DFT results

Within DFT-PBEsol, HfPdGa2 (No. 123) is found to have a lowest zone-centre optic mode frequency (negative when imaginary) of 100.8 cm^-1, a phonon contribution to the basal-plane electrical resistivity at 300 K of 18.36 μΩ cm, a c-axis resistivity due to electron-phonon scattering at 300 K of 22.97 μΩ cm, an electron-phonon coupling constant λ of 0.520 and a conduction-electron mean free path at 300 K of 5.766 nm.

Within Stillinger-Weber (force field), Hg6ZnS2Se5 (No. 160) is found to have a lowest zone-centre optic mode frequency (negative when imaginary) of 19.60 cm^-1.

N (No. 194) was studied in rev-vdW-DF2, where its lowest zone-centre optic mode frequency (negative when imaginary) equals -59.49 cm^-1.

Within r2SCAN+D3(BJ)-ATM, Cs2NaGaBr6 (No. 225) (constrained to the Cs2NaInBr6 lattice) is found to have a lowest zone-centre optic mode frequency (negative when imaginary) of 22.90 cm^-1, an ε_∞ (isotropic average) of 3.154, a direction-averaged n(0) of 1.776 and a birefringence Δn (n_e − n_o) of 0.000.